Calculated properties

Q: What does MS1 give for Pt4Te3Se5 (Pm) (remark: doubtful: it includes the strain energy of another functional's geometry)?
A: The formation energy is -0.33 eV/atom.

Task: estimate the r2SCAN-L result for a Nb substitutional on Rh (Nb_Rh) in PdRhSe3 (R-3, #148) (1 in 6).
Answer: density of states within about 0.4 eV of the Fermi level 0.570 states/eV per atom

Q: What does DFT-HSE06 give for Sc2TiSnN (P4/mmm)?
A: The bulk modulus is 128 GPa.

Task: estimate the DFT-PBEsol result for the (11-20) surface of HfZr2SiC4 (P3m1) (6.9 Å film).
Answer: ionization energy 3.24 eV

Q: What does r2SCAN+SOC give for neutral antisite Al on the Pt sublattice (Al_Pt) (4-fold site) in Ca2Pt3CuAl4 (P-4m2, #115) (30-atom cell, from the pure elements) (remark: doubtful: it includes the strain energy of another functional's geometry)?
A: The formation energy is 1.96 eV.

Q: What does DFT-r2SCAN give for a film with its surfaces parallel to the (11-20) planes of Ba3Au (about 14 Å thick)?
A: The density of states within about 0.2 eV of the Fermi level is 1.293 states/eV per atom.

Q: What does PBEsol+DMFT give for a neutral Au-site vacancy (v_Au) (next to 8 Au and 4 V) in VAu6Ag (P4/mmm, #123) (32-atom cell)?
A: The largest lasting moment of a d shell in the paramagnet is 3.229 μB and the largest instantaneous moment of a d shell is 3.403 μB.

Q: What does DFT-PBEsol give for an Al substitutional on Ge (Al_Ge) (4-fold site) in CeIrGe3 (I4mm, #107) (1 in 15)?
A: The lattice constant a is 4.351 Å, the lattice constant c is 10.05 Å, the mean distance from the doped site to its 4 nearest neighbours is 2.566 Å and the change in volume per atom is -0.142 %.

Q: What does DFT-PBEsol give for V3Mo (Cmcm, #63)?
A: The lowest optical phonon at the zone centre (negative if imaginary) is 181.7 cm⁻¹.

Task: estimate the PBEsol+DMFT result for MgLaRhSi2 (F222, #22).
Answer: largest lasting moment of a d shell in the paramagnet 0.057 μB, largest instantaneous moment of a d shell 1.140 μB and mass enhancement of the quasiparticles 1.044

Q: What does PET-OMat-S+D3(BJ) (machine-learned potential) give for WMo4S10 (Cm) (remark: without LO-TO splitting)?
A: The highest zone-center phonon frequency is 450 cm-1.

Task: estimate the DFT-r2SCAN result for a Sr substitutional on Ca (Sr_Ca) in CaCu2O3 (Pmmn, #59) (1 in 8).
Answer: density of states within about 0.4 eV of the Fermi level 0.267 states/eV per atom